DFT results

Cs$_4$TiGeCl$_{12}$ (R$\bar{3}$m, No. 166) by DFT (PBE) -> lowest ω$_{opt}$(Γ) (< 0 if imaginary) 23.30 cm⁻¹, orientationally averaged electronic relative permittivity ε$_r$,∞ 2.835, long-wavelength refractive index n$_∞$ averaged over polarisation directions 1.684
Au$_2$PdPbO$_4$ (I$\bar{4}$m2, No. 119) by SevenNet-0 (machine-learned potential) -> lowest ω$_{opt}$(Γ) (< 0 if imaginary) -219.7 cm⁻¹
CdCl2-type NiCl$_2$ (R$\bar{3}$m, No. 166) by rev-vdW-DF2 -> lowest ω$_{opt}$(Γ) (< 0 if imaginary) 168.0 cm⁻¹
purple plague (AuAl$_2$) (Fm$\bar{3}$m, No. 225), uniaxial [001] strain of +1.5%, laterally clamped by EAM (force field) -> lowest ω$_{opt}$(Γ) (< 0 if imaginary) 159.5 cm⁻¹
ordered InP$_{0.5}$As$_{0.5}$ (P$\bar{4}$m2, No. 115) by PET-OMAD-S (machine-learned potential) -> lowest ω$_{opt}$(Γ) (< 0 if imaginary) 57.82 cm⁻¹
MoPt2-type VNi$_2$, ε_[100] = -1%, uniaxial by DFT (PBEsol) -> lowest ω$_{opt}$(Γ) (< 0 if imaginary) 189.5 cm⁻¹
HfSeTe, isolated sheet by DFT (PBE) (remark: doubtful: the k-mesh, or the interpolation on it, may be too coarse) -> lowest ω$_{opt}$(Γ) (< 0 if imaginary) -83.11 cm⁻¹
TiNbGe$_2$Si$_2$ (C2, No. 5) by PET-OMAD-S (machine-learned potential) -> lowest ω$_{opt}$(Γ) (< 0 if imaginary) 140.1 cm⁻¹